At the r²SCAN level, Bi₂O₈TaY (space group Imm2) (remark: doubtful: the cells may differ in a second way, such as a distortion that only some of them made, so their differences needn't come from the stated change) shows an E − E(Cmmm ordering) of -21.65 meV per atom.

At the r²SCAN+rVV10 level, F₆Mn₂Pb (space group P-31m) (remark: doubtful: it includes the strain energy of another functional's geometry) shows an E_form of -2.8 eV atom⁻¹.

According to MS-B86bl, Ga₂Y₃Zn (space group I4/mmm) (ordered I4/mmm structure with 67% unlike-atom pairs) (remark: doubtful: it includes the strain energy of another functional's geometry) has an E − E(P4/mmm ordering) of -7.292 meV per atom.

According to HISS+SOC, Ca5Ga4Pb (space group P4/mmm) has a density of states N(E) averaged over approximately EF ± 0.2 eV of 0.331 states/eV per atom.

According to GGA-PBEsol, CoFeMn₁₀Pd₄ (space group C2/m) (remark: doubtful) has an E_form of 0.1 eV atom⁻¹.

According to r²SCAN+D3(BJ), F (space group Fmmm) (at 6 GPa) has an average electron effective mass of 1.11 m_e.

According to r²SCAN, Pd₃Pt₃Y₂ (space group Pmmm) has a mean atomic volume of 17 Å³/atom.

At the SCAN+rVV10 level, AgGaU (space group P6₃/mmc) shows an E_form of 0.0 eV atom⁻¹.

According to GGA-PBEsol, B₄V (space group Immm) has a density of states N(E) averaged over approximately EF ± 0.2 eV of 0.311 states/eV per atom.

At the MACE-MPA-0 (machine-learned potential) level, Ta2Si (space group I4/mcm) (+1.6% uniaxial strain along [110]) shows a mean atomic volume of 16 Å³/atom.

According to r²SCAN, potassium tantalum oxide (space group Cmmm) (remark: doubtful) has a hole effective mass (harmonic mean over directions) of 2.136 m_e.

At the rev-vdW-DF2 level, SSe₃TaW (space group C2/m) shows a mean atomic volume of 21 Å³/atom.

According to r²SCAN, As₄B₂GaIn (space group P1) (-0.75% equibiaxial strain in (001)) has a mean atomic volume of 19 Å³/atom.

At the LDA level, As₂GaIn₃P₂ (space group Cmm2) (remark: doubtful: it includes the strain energy of another functional's geometry) shows an E_form of -0.2 eV atom⁻¹.

According to HSE03, Co₂CrGaO₆ (space group R3) ((0001) in-plane biaxial strain of +1.6%, no out-of-plane cell relaxation) has a lowest photon energy hν with α ≥ 10 μm⁻¹ of 2.670 eV, a reflectance at 589 nm of 32.46 %, an index of refraction n for 589 nm light of 3.648, an optical extinction coefficient at a wavelength of 589 nm of 0.000, an index of refraction n for 193 nm light of 2.335 and an optical extinction coefficient at a wavelength of 193 nm of 1.475.

At the HSE level, URhGa5 (space group P4/mmm) shows an E_form of -0.5 eV atom⁻¹.